B2GP-PLYP-D3(BJ)//ωB97X-D3(BJ) predicts that the gas-phase dissociative electron attachment e⁻ + CrO2Me2 → CrO2Me + CH3⁻ (remark: not checked against measurements; the double hybrid and the other functionals disagree; spin-contaminated) has a 0 K thermochemical limit for the reaction of 4.55 eV.
r²SCAN gives the F(O)-Vac(O) complex in bixbyite Y2O3 (net charge +1 e) an Y Bader charge (one atom, 1.7 Å from the defect center) of 1.38 e, an Y Bader charge (one atom, 3.0 Å from the defect center) of 2.04 e, a net Bader charge of one yttrium atom located 3.1 Å from the center of the defect, for the lower-valued of 2 kinds of site there of 1.97 e, an Y Bader charge averaged over 2 atoms of the type with the higher signed value among 2 types 3.1 Å from the defect center of 2.21 e, an O Bader charge (one atom, 3.4 Å from the defect center) of -1.46 e and a mean QTAIM charge q(O) of 3 atoms 3.5 Å from the centre of the defect of -1.47 e.
transition-state theory on r²SCAN+rVV10 gives MoOCl4 adsorbed on a full inhibitor layer of ethanol (bound by EtOH + OH* → C2H5O* + H2O; 5.4 per nm²) on non-crystalline Al2O3 with 7.2 surface OH groups per square nanometer (1.11 nm² supercell) (remark: not checked against measurements; one patch of a glass that a learned potential made; the slab has a lower form; with estimated vibrations) a log10 of the rate constant for non-dissociative desorption in s⁻¹ at 250 °C of 13.0.
rev-vdW-DF2 on r²SCAN+rVV10 geometries predicts that one H2 molecule on free-standing graphene with a six-atom hole (one ring) (remark: r2SCAN+rVV10 missed its lab check on the few such cases measured; the molecule can also react with the sheet) has an adsorption energy E_ads in the physisorbed state (negative when bound) of -0.053 eV.
r²SCAN predicts that t-Hf0.5Zr0.5O2:Sc (P42/nmc) with 12.5% Sc on the cation sublattice and 3.12% charge-compensating V_O on the O sublattice (epitaxial constraint: polar phase (111), biaxial strain -2%, orientation of lowest energy for this phase, 1 SQS, Hf14Zr14Sc4O62) (remark: not checked against measurements; the tetragonal cell is distorted, and is tetragonal only on average) has an ε_∞ (mean) of 4.80.
HISS gives the point defect Sc(i) in Si (total magnetization (μB): 2 for q = +1, 3 for q = 0) (remark: the spin is unsure) a total mass-weighted distortion ΔQ (+1/0) of 0.78 amu^½ Å and a maximum ionic displacement between the +1 and 0 charge states of 0.05 Å.
r²SCAN-D4//ωB97X-D3(BJ) gives the gas-phase ion-pair formation e⁻ + SiMeI → SiI⁺ + CH3⁻ + e⁻ (remark: not checked against measurements) a 0 K thermochemical limit for the reaction of 10.25 eV.
r²SCAN+rVV10 on rescaled PBEsol geometries predicts that the B step (close-packed, with a triangular microfacet) on the N-ended (111) surface of TiN [Fm-3m, #225] (stepped (553) surface, 11.2 Å terraces separated by unreconstructed monolayer-high steps, edge termination favored by PBEsol at the middle of the chemical potential range, least coordinated site N with 3 neighbors, 0.67 N atoms per period short of the bulk-plus-terrace count) (remark: such dipoles came out smaller than the few measured ones) has an electric dipole moment of one repeat length of step (positive for work function change ΔΦ < 0) of 1.695 D.
r²SCAN+rVV10 on rescaled rev-vdW-DF2 geometries gives subsurface interstitial H under the Al-terminated Al3Ta(110) surface (1.4 H atoms/nm², most stable site up to 2.15 Å deep) (remark: the same calculation in rev-vdW-DF2 missed its lab check on pure metals) a hydrogen absorption energy E_abs referenced to gas-phase 1/2 H2 (negative values are exothermic) of 0.47 eV and a ΔE relative to on-surface H of 0.45 eV.
r²SCAN predicts that an O atom (bonded to 1 In, 1 Ga and 1 Zn; 3.69 Å from the defect) at interstitial H (charge -1; as a hydroxyl; nearest metals Ga at 2.5 Å, Zn at 2.8 Å, In at 2.9 Å, Ga at 3.0 Å and Zn at 3.3 Å) in amorphous phase of In-Ga-Zn-O with 1:1:2 cation stoichiometry (remark: such values missed their lab check; a learned potential made the glass; metals trap two of the electrons, and in HSE06 such forms are almost never as stable as charge +1; includes a lasting rearrangement of the glass; the sign means little, as η is near 1) has a ¹⁷O QCC (C_Q) of -5.30 MHz and an asymmetry parameter of the nuclear quadrupole interaction of 0.96.
optB88-vdW//rev-vdW-DF2 predicts that the decomposition of the PO adsorbate to O and P adatoms on rhodium (111) (remark: the same calculation in rev-vdW-DF2 missed its lab check) has a forward barrier E_a,fwd, referenced to the adsorbed reactant of 1.34 eV.
rev-vdW-DF2//r²SCAN+rVV10 predicts that the etch step *ReCl2 + *Cl → ReCl3(g) (the Re is an adatom, and takes Cl from the terrace) on Re(0001) with 1.0×10¹⁴ cm⁻² Cl adsorbed on the terrace (1.05 nm² surface cell) (remark: not checked against measurements) has an energy change of the surface reaction up to the adsorbed products, without desorption of 1.03 eV.